Ar at a vacancy trap on the Si sublattice of dinickel silicide (Ni2Si) in Pnma, no. 62 (Ar next to 10 Ni and 2 Si, including the vacancy's formation, Ar taken from Ar gas, removed Si referred to the pure element) was studied in DFT-r2SCAN (remark: not checked against measurements), where its solution energy without ZPE correction equals 8.28 eV and its solution energy E_sol including zero-point energy equals 8.32 eV.